Simulation summary

- LaBaO2Br (space group I4mm), on the lattice of LaPbO2Br: PBEsol K_0 55 GPa
- MnRu2Sb (space group Fm-3m): r2SCAN-L atomic volume 15.1 A^3/atom
- Ni3Mo2Al (space group P4/mmm): PBEsol atomic volume 12.4 A^3/atom
- SrS3 (space group Aea2, no. 41), -2.4% biaxial strain parallel to (001): B3LYP calculated band-gap energy 2.66 eV
- Mg2AgF5 (space group Cmcm, no. 63), -1% biaxial strain parallel to (001): LDA calculated band-gap energy 1.86 eV
- ZrSSe (space group Pmn2_1, no. 31): rVV10 atomic volume 25.0 A^3/atom
- Co6BSiGe (space group P-6, no. 174), ferromagnetic: PBEsol N(E) within ~0.2 eV of E_F 1.067 states/eV per atom, spin polarisation of the electronic states near the Fermi level -44.25 %, largest atomic spin magnetic moment 0.943 μ_B
- Nb5Mn (space group P4/mmm, no. 123), under uniaxial strain of +2% in the [100] direction: r2SCAN lattice constant c 9.770 Å, density 8.546 g/cm³, mean nearest-neighbor separation 2.767 Å, shortest Mn–neighbor distance in the first coordination shell 2.713 Å, maximum distance from Mn to its first-shell neighbors 2.713 Å, average transverse strain -0.693 %